compound	space group	method	absorptive part ε2 of the interband dielectric function averaged from 800 to 2500 nm
tetragonal Y2Ni3ZnSn4	P-4m2	r2SCAN	22